First-principles data

crystal, symmetry, system, functional, remark, result, expt.
Ti2ZrPb3O9, "Pmm2, no. 25", "neutral Zr(Pb) defect (site 1 of 2), 30-atom supercell", BLYP, doubtful, total magnetic moment per cell 0.212 μB; largest single-site spin moment (m_max) 0.057 μB, -
FeNi(10-10) surface, "R-3m, no. 166", 5.1-Å-thick slab, DFT-PBE, -, mean nearest-neighbour (NN) spacing 2.450 Å; film thickness (nucleus to nucleus) 4.197 Å; minimum interatomic distance 2.433 Å, -
MoWS3Te, "P3m1, no. 156", "As(Te) defect (next to 3 W), doped with 16.7% arsenic", PBE+D3(BJ), -, lattice parameter a 3.219 Å; unit cell dimension c 24.91 Å; average distance from the dopant site to its 3 nearest neighbors 2.579 Å; ΔV/V (per-atom volumes) -1.015 %, -
TiSe2O6, P21/c, "Sb substituting for Ti, 1 in 4", DFT-PBE, -, total magnetic moment per cell 1 μB; largest single-site spin moment (m_max) 0.137 μB, -
Ni2MnGe2(001) surface, "Cmcm, no. 63", 14.9-Å-thick slab, DFT-PBEsol, -, magnetization M 0.65 μB/atom, -
9R-ZnS, "R3m, no. 160", -, DFT (LDA), -, calculated max. energy gap near E_F 1.837 eV; calculated E_LUMO − E_HOMO 1.837 eV, "ZnS (cubic, F-43m): band gap = 3.68 eV (298 K)"
ε-GaTe, P-6m2, "sheet, 2 layers", PBE+D3(BJ), -, cleavage energy E_cl 0.32 J/m^2, -
CsCl-type IrLu, -, "Sc(Lu) defect, doped with 25% scandium", DFT (LDA), doubtful, N(E) within ~0.4 eV of E_F 0.380 states/eV per atom, -
YScN2, P4/mmm, "(110) surface, 4.7 Å film", DFT-PBE, -, conduction band minimum below the vacuum level 2.40 eV, -
ZrHf2S2Se4, -, "Nb(Hf) defect (next to 1 S and 5 Se) in a sheet, 1 in every 6 substituted", DFT-PBE, -, substitution energy 1.96 eV, -
ordered WS0.5Se1.5, "P2/m, no. 10", "two-dimensional structure, 2-layer-thick film", PET-OMat-S+D3(BJ) (machine-learned potential), -, cleavage energy E_cl 0.56 J/m^2, -
Sb2Te3, "Immm, no. 71", "neutral V(Te) defect (site 1 of 4), 30-site supercell, μ_Te at the Te-rich limit", DFT (LDA), doubtful: it includes the strain energy of another functional's geometry, formation enthalpy 1.12 eV, -
AlBAs2, R3m, "(11-20) surface, 16.4 Å film", PW91, -, conduction band minimum below the vacuum level 4.29 eV, -
Al5InN6, "R3, no. 146", "neutral V(Al) defect (site 2 of 3), 24-atom supercell, elemental reference states", DFT-PBEsol, -, formation enthalpy 9.54 eV, -
ordered Hf0.4Zr0.6N(010) surface, "Immm, no. 71", 4.5-Å-thick slab, DFT-PBEsol, -, γ_surf 1.68 J/m^2, -
antifluorite K2PtCl6, Fm-3m, "(110) surface, 10.3 Å film", PBE0@PBE, -, calculated lowest direct band-gap energy E_dir 3.985 eV, -
PbCdSSe, "R3m, no. 160", "Zn(Cd) defect, 1 in every 7 substituted", DFT-PBE, -, substitution energy 0.25 eV, -
CuBr2, "C2/m, no. 12", -, PET-OMAD-S (machine-learned potential), doubtful: it includes the strain energy of another functional's geometry, ΔH_f -0.41 eV/atom, formation enthalpy = -0.48 eV/atom (298 K)
AgAu2(11-20) surface, "P-3m1, no. 164", 7.2-Å-thick slab, DFT-PBEsol, doubtful, N(E) within ~0.2 eV of E_F 0.234 states/eV per atom, -
InSc2YN4(100) surface, "I-4m2, no. 119", 4.6-Å-thick slab, PET-MAD-S 1.6 (machine-learned potential), -, γ_surf 1.09 J/m^2, -
ZnTa2S4, "P-3m1, no. 164", -, r2SCAN+rVV10, -, calculated bandgap energy 0.00 eV, -
CdI2-type MgI2, -, "two-dimensional structure, number of layers: 1", LDA (VWN), -, electron band mass 0.39 m0, -
Zn2Li3SbO6(010) surface, "C2/m, no. 12", 4.5-Å-thick slab, DFT (LDA), -, γ_surf 1.25 J/m^2, -
T2-Al2MgC2, "P-3m1, no. 164", "P(C) defect, doped with 8.33% phosphorus", hybrid DFT (HSE06), -, calculated max. energy gap near E_F 2.157 eV; calculated E_LUMO − E_HOMO 0.000 eV; total magnetic moment per cell 0.999 μB; largest single-site spin moment (m_max) 0.016 μB, -